First-principles data

transition-state theory on RPBE//r2SCAN+rVV10 run on (100) silicon with a 2×1 dimer reconstruction and every dimer atom singly Cl-terminated, etch step Cl2(g) → Cl (on a further Si) + Cl (on a further Si), with the surface's Si-Si parted (the first reaction of Cl2 near the C-Si back bond of (*Si)2CCl2; once the site has reacted with 1 Cl2; C in place of the reacting Si atom), A_cell = 1.18 nm² (remark: r2SCAN+rVV10 missed its lab check on barriers; another bond may react more easily; includes the strain of a crowded layer) finished: log10 of the elementary-step rate per free surface site in s⁻¹ from the gas at p = 1 Torr and T = 25 °C = -20.4, log10 of the elementary-step rate per free surface site in s⁻¹ from the gas at p = 1 Torr and T = 250 °C = -10.7, log10 of the elementary-step rate per free surface site in s⁻¹ from the gas at p = 1 Torr and T = 600 °C = -5.4